Neutral V_Ti in ZrTiN2 in P4/mmm, #123 (Ti-rich) was studied in r2SCAN, where its energy of formation with atoms fixed at their unrelaxed positions equals 3.22 eV and its change in net magnetisation equals 0.0 μB.

N_O in CaFe2O4-type SrIn2O4 (site 4c at 0.29 0.25 0.83) was studied in r²SCAN with HSE06 band edges (remark: further charges may be stable), where its acceptor ionization energy (0/-) equals 1.93 eV and its (0/-) level's depth below the conduction band minimum equals 1.54 eV.

the (201) Mn2Ga2Ge surface in C2/m, #12 (top layer Ga, then Mn) was studied in r2SCAN, where its γ_surf equals 1.0 J m⁻².

the (0001) LaMg2Al9 surface in R-3m, #166 (top layer half a layer of Al, then Mg) was studied in r2SCAN, where its γ_surf equals 1.0 J m⁻².

Ga_i diffusion in zinc blende ZnS (1+ charge state) was studied in RPA+ on HSE06's orbitals (remark: this method missed its lab check), where its 3D migration barrier equals 0.27 eV.

RhGeS3 in P21/m, #11 was studied in r²SCAN+rVV10, where its energy per unit area required to peel a layer from the bulk equals 21.3 meV Å⁻², its layer exfoliation energy (ΔE_exf) equals 45 meV/atom, its E_exf (lower-energy stacking) equals 23.9 meV Å⁻², its monolayer DOS at EF equals 0.32 per eV per atom and its work function W of the 2D sheet equals 5.71 eV.

the (001) Sr2SnO4 surface in Cmce, #64 (top layer half a layer of O, then O, from the bulk band edges) was studied in HSE06, where its conduction band minimum below the vacuum level equals 2.5 eV.

Within r²SCAN with HSE06 band edges, potassium at the rubidium position in scheelite-type rubidium periodate (reservoirs: phases into which the host would decompose) (remark: further charges may be stable) is found to have a formation energy at the VBM for charge state 0 of -0.07 eV.

The (010) surface of HgGeSe in Pmn21 (ending in Ge over Se, from the bulk band edges) was studied in r²SCAN+rVV10, where its conduction band minimum below the vacuum level equals 4.4 eV.

NiNF in P-3m1, #164 was studied in r²SCAN+rVV10, where its monolayer total magnetic moment equals 1 μB per formula unit, its layer thickness between outermost atomic planes equals 5.40 Å, its strain ε of the layer when freed from the bulk equals -0.3 %, its bulk layer spacing d equals 7.61 Å and its d_min (interlayer, atom to atom) equals 2.82 Å.

Within HSE06, Ba on Zn's site in Ba3ZnON2 in P4/mmm is found to have a (+/0) level relative to the valence band maximum of 0.50 eV and a donor ionization energy (+/0) of 0.79 eV.

Within HSE06, the (001) surface plane of Li2AlO(BO3) in P21/c, #14 (top layer O, then B, from the bulk band edges) is found to have a conduction band minimum below the vacuum level of 0.7 eV.

GaAlSe3 in Cmc21 was studied in HSE06, where its calculated Eg (monolayer) equals 2.90 eV.

P_Si in Zn2SnSiAs4 in I-4, #82 (in the growth that favours it most) was studied in r²SCAN with HSE06 band edges, where its formation energy at the VBM for charge state +1 equals 0.37 eV, its formation energy at the VBM for charge state 0 equals 1.49 eV, its formation energy at the VBM for charge state -1 equals 2.85 eV and its formation energy at the VBM for charge state -2 equals 4.66 eV.

the (10-10) Ti4GeC3 MAX phase surface (top layer Ge (out of Ti2GeC2), then 2 Ti (out of Ti4C2), 2 C (out of Ti2GeC2), Ti2Ge (out of Ti2GeC2), Ti2C2 (out of Ti4C2), Ti2C2 (out of Ti2GeC2) and Ti2GeC2) was studied in r2SCAN, where its displacement of surface germanium atoms away from the middle of the slab equals -0.12 Å.

V_Si in InSiO3 in P-31m, #162 was studied in r²SCAN with HSE06 band edges (remark: further charges may be stable), where its (2-/3-) level relative to the valence band maximum equals 2.25 eV, its (2-/3-) level's depth below the conduction band minimum equals 2.10 eV, its (3-/4-) level relative to the valence band maximum equals 2.57 eV and its (3-/4-) level's depth below the conduction band minimum equals 1.79 eV.